We ran rev-vdW-DF2 on the reaction H2O2* → 2 OH* on Ir(111) precovered with 1.9 hfac per nm² (1.61 nm² cell, hfac: hexafluoroacetylacetonate) (remark: this method missed its lab check on clean surfaces' barriers; the layer rearranges into a higher form than its reference, and a lower one may exist; the saddle has no imaginary mode on a rigid slab; the saddle is mainly another motion than the bond's breaking) and found that its transition-state energy relative to the separately adsorbed products is 2.31 eV.